DFT results

hybrid DFT (HSE06) gives the O_{i} defect in hexagonal InN (remark: an unsure finite-size correction; a charge may not be stable; a lower state may be missing; this method missed its lab check) a double donor level (2+/+) above E_v of 0.03 eV and a double donor level (2+/+) below E_c of 0.65 eV. r²SCAN+rVV10 gives the reaction O-[C3H9Si]* + MoF6 → O-MoF5* + [C3H9Si]F at a full inhibitor layer of (dimethylamino)trimethylsilane (bound by SiMe3(NMe2) + H* → SiC3H9* + C2H7N; 2.8 per nm²) on amorphous SiO2 with 4.1 OH per nm² (1.45 nm² cell) (remark: one patch of a glass that a learned potential made; the slab has a lower form) an interatomic distance between the reacting silicon and fluorine atoms at the transition state of 1.99 angstrom, an interatomic distance between the reacting molybdenum and oxygen atoms at the transition state of 2.03 angstrom, an interatomic distance between the reacting silicon and oxygen atoms at the transition state of 2.16 angstrom and an interatomic distance between the reacting molybdenum and fluorine atoms at the transition state of 2.03 angstrom. transition-state theory on r²SCAN+rVV10 predicts that the reaction WCl5 → WCl4* + Cl* at a full inhibitor layer of butanethiol (bound by BuSH → C4H9S* + ½ H2; 5.6 per nm²) on bare TiN(100) (1.78 nm² cell, gas at 10 Pa) (remark: not checked against measurements; from a constrained structure, not a true saddle; the inhibitors move aside, over an unknown barrier; the reference layer relaxed to a lower form; the top may be a constrained point on the way into the layer; with estimated vibrations) has a log₁₀ of the Arrhenius prefactor for the surface reaction starting from the adsorbed state, in s⁻¹, at 400 °C of 11.8 and a log10 k_fwd (k_fwd in s⁻¹, adsorbed reactant) at 400 °C of -7.6. DFT (PBEsol) gives w-ZnO:Be with Be at 25% of cation sites ((0001) growth plane, -3% biaxial strain, disorder represented by a single quasi-random Zn36Be12O48 supercell) (remark: not checked against measurements) a longitudinal bulk acoustic wave velocity along the c axis, open circuit of 6.90 km s⁻¹. DFT (r2SCAN) gives O-vacancy defect near the interface of an amorphous HfO2 film on amorphous In3GaZn2O8 (a-In3GaZn2O8 side, 1.7 Å from interface 1, local coordination 1 Ga + 2 In + 1 Zn) (remark: one site in one model; one charge is only metastable; the glass itself may hold the carrier; a nearby site is lower; a lower state of another sort isn't counted; a lower structure may be missing; the same calculation in HSE06 missed its lab check) an E(+2/+1) − E_V, with E_V of amorphous In3GaZn2O8 of 1.27 eV. DD-PBE0 on HSE06 geometries predicts that the Al_{Si}-V_{Si} complex in Si-I (charge 0, spin 1/2, about C2h symmetry, nucleus: Si with 4 Si at 2.36 to 2.39 Å, 4.0 Å from the atom with the most spin, mean of 2 alike) (remark: sensitive to the k-mesh; the isotropic part lacks core polarization) has an A_iso(²⁹Si) of -6.05 MHz and a b(²⁹Si) (A∥ = a + 2b) of -1.78 MHz. harmonic transition-state theory on r²SCAN+rVV10//rev-vdW-DF2 predicts that BHCl2(ads) → BHCl(ads) + Cl(ads) on the Cu(111) surface (remark: the same calculation in rev-vdW-DF2 missed its lab check on barriers) has a log10 of the rate constant of the forward reaction in s⁻¹ at 200 °C of 10.9, a log10 of the rate constant of the forward reaction in s⁻¹ at 300 °C of 11.3, a log10 of the rate constant of the forward reaction in s⁻¹ at 400 °C of 11.5, a log10 of the reverse rate constant in s⁻¹ at 300 °C, per site at unit coverages of 8.9 and a log10 γ at 300 °C, γ = reaction probability per gas-surface collision of 0.0. rev-vdW-DF2 predicts that an ordered monolayer of the phosphonic acid C4H11O3P (R-PO(OH)2 → RPO3* + H2, R = butyl) on bare Mo(110) (3.58 molecules per nm², 1 per cell) has a N_gauche in the tails of 0 per cell, a number of adsorbate–surface bonds averaged over the molecules of 5 per molecule and a mean O_ads–Mo_surf bond length of 2.25 angstrom. binary-encounter-Bethe (BEB) theory on Hartree-Fock orbitals with an ωB97M-V threshold predicts that gaseous Ru(CO)3(N2) (name: tricarbonyl(dinitrogen)ruthenium) (remark: not checked against measurements; Hartree-Fock's electronic state may differ from DFT's) has an electron collisional ionisation rate coefficient in a Maxwellian plasma with kT_e = 2 eV of 6e-16 m³/s, an electron collisional ionisation rate coefficient in a Maxwellian plasma with kT_e = 3 eV of 3.6e-15 m³/s, an electron collisional ionisation rate coefficient in a Maxwellian plasma with kT_e = 5 eV of 2e-14 m³/s and an electron collisional ionisation rate coefficient in a Maxwellian plasma with kT_e = 10 eV of 9.7e-14 m³/s. transition-state theory on r²SCAN+rVV10 gives one H2O molecule in P-doped silica glass (PSG, atomic P/Si = 1/8, Si32P4O74 supercell) (diffusion bottleneck of a single cell, in an Si7P2O9 ring, centered 2.13 Å from the closest atom of the guest-free glass, closest contact d(H–O) = 1.72 Å) (remark: not checked against measurements; the glass is a bond-switching model; may hold only below about 10^4 Pa; uncertain by an order of magnitude or more; a real film may be far more permeable) a log10 permeability coefficient (mol m⁻¹ s⁻¹ Pa⁻¹) for that cell at 25 °C, dilute gas of -16.3. DFT (PBEsol) predicts that Si randomly substituted for Pt in PtSi (Pnma) (concentration 6% on the platinum sublattice, 3.0 per 100 sites overall) (remark: the perfect host distorts too; many defects may have changed form on relaxing) has a typical spacing from one platinum atom to the closest other platinum atom of 2.86 angstrom, a typical shortest Pt–Si distance for each Pt atom of 2.41 angstrom and a typical spacing from one silicon atom to the closest other silicon atom of 2.82 angstrom. r²SCAN+rVV10 gives the reaction O-Sn(OMe)3* + H2O → O-Sn(OH)(OMe)2* + MeOH (co-reactant's ligand exchange; following O-H* + Sn(OMe)4 → O-Sn(OMe)3* + MeOH; the grafted Sn is bonded to one O and one OH of the surface) on amorphous InGaZnO4 with 6.9 OH groups per square nanometer (A = 1.16 nm² per surface cell) (remark: this method missed its lab check on barriers; a higher saddle may lie on the way; one patch of a glass that a learned potential made; the barrier may be largely the molecule's release from another site) a ΔE‡ (from the adsorbed state) of 1.01 eV, a relative energy of the transition state (zero = separated reactants) of -0.13 eV, an activation energy of the reverse reaction starting from the adsorbed products of 0.59 eV and an overall kinetic barrier for reaction and desorption (largest cumulative climb between any state and a later one) of 1.36 eV.